First-principles data

With r²SCAN+rVV10, we obtain for Ti2TaS6 in P-31m a minimum Ti–S interatomic distance of 2.43 Å and a minimum Ta–S interatomic distance of 2.44 Å.
With r²SCAN, we obtain for Y2Cu2O5 in Pnma a minimum Cu–O interatomic distance of 1.83 Å and a minimum Y–O interatomic distance of 2.26 Å.
With r²SCAN, we obtain for kesterite-type copper zinc tin sulphide a minimum Cu–S interatomic distance of 2.30 Å, a minimum Zn–S interatomic distance of 2.34 Å and a minimum Sn–S interatomic distance of 2.44 Å.
Calculations on Bi1 Ga1 S6 Y2 in #11 with r²SCAN+rVV10 yield a minimum Ga–S interatomic distance of 2.22 Å, a minimum Bi–S interatomic distance of 2.65 Å and a minimum Y–S interatomic distance of 2.65 Å.
Calculations on Mn2CoAl2B2 in Cmmm with r²SCAN yield a nearest-neighbour spacing d(B–B) of 1.77 Å, a minimum Mn–B interatomic distance of 2.16 Å, a minimum Al–B interatomic distance of 2.33 Å and a minimum Co–Al interatomic distance of 2.47 Å.
With r²SCAN+rVV10, we obtain for Cs1 Se2 Sn1 Tl1 in #12 a minimum Sn–Se interatomic distance of 2.62 Å, a minimum Tl–Se interatomic distance of 2.97 Å and a minimum Cs–Se interatomic distance of 3.57 Å.
With r²SCAN, we obtain for Ba2 Bi1 Ir1 O6 in #2 a minimum Ir–O interatomic distance of 1.97 Å, a minimum Bi–O interatomic distance of 2.30 Å and a minimum Ba–O interatomic distance of 2.76 Å.
Calculations on Br7 I1 Zr3 in #156 with r²SCAN+rVV10 yield a minimum Zr–Br interatomic distance of 2.67 Å and a minimum Zr–I interatomic distance of 2.90 Å.
With r²SCAN, we obtain for Al2 Ba1 O7 Sb2 in #155 a minimum Al–O interatomic distance of 1.72 Å, a minimum Sb–O interatomic distance of 1.96 Å and a minimum Ba–O interatomic distance of 2.79 Å.
Calculations on Ba3Bi4O12 in Im-3m with r²SCAN yield a minimum Bi–O interatomic distance of 2.14 Å and a minimum Ba–O interatomic distance of 2.89 Å.
Calculations on phosphorus nitride imide in #19 with r²SCAN yield a minimum N–H interatomic distance of 1.02 Å and a minimum P–N interatomic distance of 1.59 Å.
Calculations on Al1 Ba3 Ge2 in #62 with r²SCAN yield a minimum Al–Ge interatomic distance of 2.58 Å and a minimum Ba–Ge interatomic distance of 3.31 Å.
With r²SCAN, we obtain for Ba1 Hf1 N2 in #129 a minimum Hf–N interatomic distance of 1.98 Å and a minimum Ba–N interatomic distance of 2.77 Å.
Calculations on SrLaO2(O2) in Cm with r²SCAN yield a nearest-neighbour spacing d(O–O) of 1.34 Å, a minimum La–O interatomic distance of 2.25 Å and a minimum Sr–O interatomic distance of 2.43 Å.
With r²SCAN+U, we obtain for barium nickel vanadate in #148 a minimum V–O interatomic distance of 1.66 Å, a minimum Ni–O interatomic distance of 2.06 Å and a minimum Ba–O interatomic distance of 2.93 Å.
With r²SCAN, we obtain for Mo1 N2 Ti1 in #123 a minimum Mo–N interatomic distance of 2.14 Å and a minimum Ti–N interatomic distance of 2.14 Å.